Ir (iridium) (Fm-3m), unsupported (111) film with a thickness of 1.11 nm, made, [1-21] transport, 5 ML slab, 300 K
functional: r2SCAN
remark: not checked against measurements; its moments are unsure
G_ball/W: 25.0 G₀/nm
ballistic conductance per unit area: 1.75 ×10¹⁵ S/m²
per-area ballistic conductance ratio (G/A)/(G/A)_bulk: 0.878
fraction of bulk conductivity at the same constant scattering time: 0.756

TaN (P-6m2), free-standing 0.76 nm thick (10-10) film, 6 atomic layers, unlike faces with the top one Ta-terminated, 300 K, current along [1-210]
functional: r2SCAN
remark: not checked against measurements
G_ball/W: 6.23 G₀/nm
ballistic conductance per unit area: 0.632 ×10¹⁵ S/m²
per-area ballistic conductance ratio (G/A)/(G/A)_bulk: 17.7
fraction of bulk conductivity at the same constant scattering time: 19.5

Rh (elemental rhodium) (Fm-3m), unsupported (100) film with a thickness of 0.19 nm, made, conduction along [011] at 300 K, thickness of 1 atomic plane
functional: r2SCAN
remark: not checked against measurements; magnetic here, unlike the bulk, perhaps spuriously
Sharvin conductance per unit width with EF shifted by -0.2 eV: 6.29 G₀/nm
Sharvin conductance per unit width with EF shifted by -0.1 eV: 6.41 G₀/nm
Sharvin conductance per unit width with EF shifted by +0.1 eV: 6.28 G₀/nm
Sharvin conductance per unit width with EF shifted by +0.2 eV: 6.21 G₀/nm

Al3Sc (Pm-3m), free-standing 1.18 nm thick (111) film, 5 atomic layers, with 3.5 N atoms/nm² adsorbed in an ordered layer on the top face, 300 K, current along [10-1]
functional: RPBE on rescaled r2SCAN geometries
remark: not checked against measurements
G_ball/W: 4.57 G₀/nm
ballistic conductance per unit area: 0.297 ×10¹⁵ S/m²
per-area ballistic conductance ratio (G/A)/(G/A)_bulk: 0.528
fraction of bulk conductivity at the same constant scattering time: 0.265
ballistic conductance relative to the clean film along the same crystal direction: 0.867

NiSi (Pnma), free-standing 1.17 nm thick (010) film, 7 atomic layers, with 3.5 O atoms/nm² adsorbed in an ordered layer on the top face, 300 K, current along [001]
functional: PBEsol on rescaled r2SCAN geometries
remark: not checked against measurements
G_ball/W: 5.27 G₀/nm
ballistic conductance per unit area: 0.350 ×10¹⁵ S/m²
per-area ballistic conductance ratio (G/A)/(G/A)_bulk: 0.685
fraction of bulk conductivity at the same constant scattering time: 0.336
ballistic conductance relative to the clean film along the same crystal direction: 0.766

CoSi (P213), free-standing 1.1 nm thick (100) film, 20 atomic layers, both faces Co/Si-terminated and cut 0.87 Å above the next Co/Si layer, with 5.2 F atoms/nm² adsorbed in an ordered layer on the top face, 300 K, current along the less conductive in-plane <100> axis
functional: RPBE on rescaled r2SCAN geometries
remark: not checked against measurements; functionals differ widely on its moments
G_ball/W: 2.99 G₀/nm
ballistic conductance per unit area: 0.208 ×10¹⁵ S/m²
per-area ballistic conductance ratio (G/A)/(G/A)_bulk: 2.76
fraction of bulk conductivity at the same constant scattering time: 2.08
majority-spin ballistic conductance fraction G_maj/(G_maj + G_min): 55 %
ballistic conductance relative to the clean film along the same crystal direction: 0.750

MoP (molybdenum monophosphide) (P-6m2), unsupported (0001) film with a thickness of 1.11 nm, made, 7 atomic planes, both outermost planes P, [1-100] transport at 300 K
functional: PBEsol on rescaled r2SCAN geometries
remark: not checked against measurements
G_ball/W: 4.36 G₀/nm
ballistic conductance per unit area: 0.306 ×10¹⁵ S/m²
per-area ballistic conductance ratio (G/A)/(G/A)_bulk: 0.494
fraction of bulk conductivity at the same constant scattering time: 0.269

MoSi2 (moly disilicide) (I4/mmm), unsupported (101) film with a thickness of 0.59 nm, made, 6 atomic layers thick, terminated on each side by Si 0.99 Å above the next Mo plane before relaxation, current in the [1-1-1] direction at 300 K
functional: PBEsol on rescaled r2SCAN geometries
remark: not checked against measurements
G_ball/W: 4.53 G₀/nm
ballistic conductance per unit area: 0.593 ×10¹⁵ S/m²
per-area ballistic conductance ratio (G/A)/(G/A)_bulk: 3.81
fraction of bulk conductivity at the same constant scattering time: 2.30

RuAl (ruthenium monoaluminide) (Pm-3m), unsupported (110) film with a thickness of 1.05 nm, made, 5-atomic-layer slab, ordered Cl adsorption on the top side at a coverage of 7.9 × 10¹⁴ atoms/cm², conduction along [1-10] at 300 K
functional: RPBE on rescaled r2SCAN geometries
remark: not checked against measurements; functionals differ widely on its moments; the adsorbed atoms are so close that they probably repel and overlap
G_ball/W: 10.4 G₀/nm
ballistic conductance per unit area: 0.758 ×10¹⁵ S/m²
per-area ballistic conductance ratio (G/A)/(G/A)_bulk: 0.571
fraction of bulk conductivity at the same constant scattering time: 0.316
ballistic conductance relative to the clean film along the same crystal direction: 0.836

TiSi2 (Fddd), free-standing 0.43 nm thick (001) film, with a the shortest axis and c the longest, 2 atomic layers, 300 K, current along [1-10]
functional: RPBE on rescaled r2SCAN geometries
remark: not checked against measurements
G_ball/W: 4.68 G₀/nm
ballistic conductance per unit area: 0.842 ×10¹⁵ S/m²
per-area ballistic conductance ratio (G/A)/(G/A)_bulk: 1.37
fraction of bulk conductivity at the same constant scattering time: 0.955

NbAs (niobium monoarsenide) (I4_1md), unsupported (112) film with a thickness of 0.45 nm, made, thickness: 4 atomic layers, surfaces: nonequivalent, top termination: Nb, temperature: 300 K, current direction: [11-1]
functional: PBEsol on rescaled r2SCAN geometries
remark: not checked against measurements; gapped, so only thermal carriers conduct and the value is very unsure
G_ball/W: 0.201 G₀/nm
ballistic conductance per unit area: 0.0347 ×10¹⁵ S/m²
per-area ballistic conductance ratio (G/A)/(G/A)_bulk: 1.07
fraction of bulk conductivity at the same constant scattering time: 0.642

Cu (copper) (Fm-3m), unsupported (100) film with a thickness of 0.72 nm, made, 4-atomic-layer slab, ordered N adsorption on the top side at a coverage of 7.8 × 10¹⁴ atoms/cm², conduction along [001] at 300 K
functional: PBEsol on rescaled r2SCAN geometries
remark: not checked against measurements
Sharvin conductance per unit width with EF shifted by -0.2 eV: 5.90 G₀/nm
Sharvin conductance per unit width with EF shifted by -0.1 eV: 5.44 G₀/nm
Sharvin conductance per unit width with EF shifted by +0.1 eV: 5.12 G₀/nm
Sharvin conductance per unit width with EF shifted by +0.2 eV: 5.23 G₀/nm

RhAl (rhodium aluminide) (Pm-3m), unsupported (111) film with a thickness of 0.77 nm, made, 9 atomic planes, both outermost planes Al, [10-1] transport at 300 K
functional: RPBE on rescaled r2SCAN geometries
remark: not checked against measurements
Sharvin conductance per unit width with EF shifted by -0.2 eV: 5.98 G₀/nm
Sharvin conductance per unit width with EF shifted by -0.1 eV: 5.64 G₀/nm
Sharvin conductance per unit width with EF shifted by +0.1 eV: 5.78 G₀/nm
Sharvin conductance per unit width with EF shifted by +0.2 eV: 6.11 G₀/nm

NiAl (nickel monoaluminide) (Pm-3m), unsupported (100) film with a thickness of 0.72 nm, made, 5 atomic layers, Al-terminated on both sides, ordered O adlayer of 6.1 atoms/nm² on the top surface, T = 300 K, transport along [011]
functional: r2SCAN
remark: not checked against measurements
G_ball/W: 8.26 G₀/nm
ballistic conductance per unit area: 0.894 ×10¹⁵ S/m²
per-area ballistic conductance ratio (G/A)/(G/A)_bulk: 0.870
fraction of bulk conductivity at the same constant scattering time: 0.658

CuAl2 (I4/mcm), free-standing 0.99 nm thick (110) film, 9 atomic layers, both faces Al-terminated and cut 1.35 Å above the next Al layer, 300 K, current along [1-1-1]
functional: RPBE on rescaled r2SCAN geometries
remark: not checked against measurements
G_ball/W: 12.6 G₀/nm
ballistic conductance per unit area: 0.965 ×10¹⁵ S/m²
per-area ballistic conductance ratio (G/A)/(G/A)_bulk: 0.994
fraction of bulk conductivity at the same constant scattering time: 0.773

NbP (niobium monophosphide) (I4_1md), unsupported (100) film with a thickness of 1.17 nm, made, [001] transport, 7 ML slab, 300 K
functional: PBEsol + non-self-consistent spin-orbit coupling on rescaled r2SCAN geometries
remark: not checked against measurements; functionals differ widely on its moments; very sensitive to the Fermi level
G_ball/W: 1.44 G₀/nm
ballistic conductance per unit area: 0.0958 ×10¹⁵ S/m²
per-area ballistic conductance ratio (G/A)/(G/A)_bulk: 3.84
fraction of bulk conductivity at the same constant scattering time: 1.86

W (wolfram) (Im-3m), unsupported (111) film with a thickness of 0.73 nm, made, [10-1] transport, 8 ML slab, 300 K
functional: RPBE on rescaled r2SCAN geometries
remark: not checked against measurements; functionals differ widely on its moments
Sharvin conductance per unit width with EF shifted by -0.2 eV: 4.55 G₀/nm
Sharvin conductance per unit width with EF shifted by -0.1 eV: 5.35 G₀/nm
Sharvin conductance per unit width with EF shifted by +0.1 eV: 6.45 G₀/nm
Sharvin conductance per unit width with EF shifted by +0.2 eV: 5.30 G₀/nm

Os (osmium) (P6_3/mmc), unsupported (0001) film with a thickness of 0.43 nm, made, [1-100] transport, 2 ML slab, 300 K
functional: PBEsol + non-self-consistent spin-orbit coupling on rescaled r2SCAN geometries
remark: not checked against measurements
G_ball/W: 8.47 G₀/nm
ballistic conductance per unit area: 1.53 ×10¹⁵ S/m²
per-area ballistic conductance ratio (G/A)/(G/A)_bulk: 1.40
fraction of bulk conductivity at the same constant scattering time: 1.07

TiN (titanium(III) nitride) (Fm-3m), unsupported (100) film with a thickness of 0.64 nm, made, 3-atomic-layer slab, ordered F adsorption on the top side at a coverage of 5.6 × 10¹⁴ atoms/cm², conduction along [001] at 300 K
functional: r2SCAN
remark: not checked against measurements
G_ball/W: 6.99 G₀/nm
ballistic conductance per unit area: 0.853 ×10¹⁵ S/m²
per-area ballistic conductance ratio (G/A)/(G/A)_bulk: 0.757
fraction of bulk conductivity at the same constant scattering time: 0.634
ballistic conductance relative to the clean film along the same crystal direction: 0.796

CoSi2 (Fm-3m), free-standing 1.23 nm thick (111) film, 12 atomic layers, both faces Si-terminated and cut 0.77 Å above the next Co layer, with 8.2 N atoms/nm² adsorbed in an ordered layer on the top face, 300 K, current along [1-21]
functional: PBEsol on rescaled r2SCAN geometries
remark: not checked against measurements
G_ball/W: 11.4 G₀/nm
ballistic conductance per unit area: 0.719 ×10¹⁵ S/m²
per-area ballistic conductance ratio (G/A)/(G/A)_bulk: 0.878
fraction of bulk conductivity at the same constant scattering time: 0.571
ballistic conductance relative to the clean film along the same crystal direction: 0.841

Pt (Fm-3m), free-standing 0.68 nm thick (111) film, 3 atomic layers, 300 K, current along [1-21]
functional: RPBE on rescaled PBEsol geometries
remark: not checked against measurements
G_ball/W: 15.2 G₀/nm
ballistic conductance per unit area: 1.70 ×10¹⁵ S/m²
per-area ballistic conductance ratio (G/A)/(G/A)_bulk: 0.833
fraction of bulk conductivity at the same constant scattering time: 0.701

Mo (molybdenum) (Im-3m), unsupported (100) film with a thickness of 3.94 nm, made, [001] transport, 25 ML slab, 300 K
functional: PBEsol + non-self-consistent spin-orbit coupling on rescaled r2SCAN geometries
remark: not checked against measurements
Sharvin conductance per unit width with EF shifted by -0.2 eV: 40.4 G₀/nm
Sharvin conductance per unit width with EF shifted by -0.1 eV: 42.3 G₀/nm
Sharvin conductance per unit width with EF shifted by +0.1 eV: 42.2 G₀/nm
Sharvin conductance per unit width with EF shifted by +0.2 eV: 45.6 G₀/nm

IrAl (Pm-3m), free-standing 1.06 nm thick (110) film, 5 atomic layers, with 7.9 F atoms/nm² adsorbed in an ordered layer on the top face, 300 K, current along [1-10]
functional: PBEsol + non-self-consistent spin-orbit coupling on rescaled r2SCAN geometries
remark: not checked against measurements
G_ball/W: 4.89 G₀/nm
ballistic conductance per unit area: 0.359 ×10¹⁵ S/m²
per-area ballistic conductance ratio (G/A)/(G/A)_bulk: 1.17
fraction of bulk conductivity at the same constant scattering time: 0.869
ballistic conductance relative to the clean film along the same crystal direction: 0.942

IrSi (Pnma), free-standing 0.83 nm thick (100) film, 9 atomic layers, both faces Si-terminated and cut 1.00 Å above the next Ir layer, 300 K, current along [001]
functional: PBEsol on rescaled r2SCAN geometries
remark: not checked against measurements
G_ball/W: 6.35 G₀/nm
ballistic conductance per unit area: 0.593 ×10¹⁵ S/m²
per-area ballistic conductance ratio (G/A)/(G/A)_bulk: 1.80
fraction of bulk conductivity at the same constant scattering time: 1.74